DFT results

crystal & space group & theory & remark & formation energy from the elements [eV/atom] \\
\hline
Zr$_{8}$Ir$_{5}$RhFe$_{2}$ & Cm, #8 & hybrid DFT (HSE06) & doubtful: it includes the strain energy of another functional's geometry & -0.6 \\